Simulation summary

With DFT-r2SCAN, we obtain for AgPt2Zr (P4/mmm, tetragonal) an E_f of -0.79 eV/atom.
Calculations on ordered Hf0.5Zr0.5Co2 (F-43m, cubic) with DFT (LDA) yield an E_f of -0.46 eV/atom.
Calculations on YCuSe2 (P3m1, trigonal) with PET-OMat-S (machine-learned potential) (remark: doubtful: it relaxed to a cell whose proportions differ from the given one's by over 8%) yield an E_f of -1.00 eV/atom.
Calculations on Sc3AlO (Pmmm) with MACE-MPA-0 (machine-learned potential) yield an E_f of -1.41 eV/atom.
With DFT-PBEsol, we obtain for SnRhAgS4 (Imma, orthorhombic) an E_f of -0.50 eV/atom.
With DFT-PBEsol, we obtain for Cu6MoNb (P4/mmm, tetragonal) an E_f of 0.20 eV/atom.
Calculations on Mo3Ti3C4N2 (P4mm, tetragonal) with DFT-r2SCAN yield an E_f of -0.73 eV/atom.
Calculations on SnInTe3 (P-31m, trigonal) with r²SCAN+D3(BJ) yield an E_f of -0.27 eV/atom.